Calculated properties

α-quartz GeO2 [P3_121], F atom occupying an O lattice site complexed with a vacancy on the O sublattice (F(O)–V(O)), charge -1, atom: F with 2 Ge at 2.05 to 2.07 Å and 2 O at 2.65 to 2.66 Å, part of the defect by HSE06 ΔSCF on r2SCAN geometries (remark: such values missed their lab check, which had only other elements) => F 1s core-level shift with respect to F_O in the +1 charge state -4.47 eV
fluorinated (-111) surface of monoclinic HfO2 with 18.3 F atoms per nm², F atom (bonded to Si, and to Hf of the surface) of intact adsorbed SiF4, adsorbed at a surface density of 0.76 × 10¹⁴ per cm² by PBEsol ΔSCF on r2SCAN+rVV10 geometries (remark: not checked against measurements; the surface is metastable, as it has a lower form) => chemical shift ΔEb of the fluorine 1s binding energy relative to fluorine bonded to silicon in SiF4 vapour -0.35 eV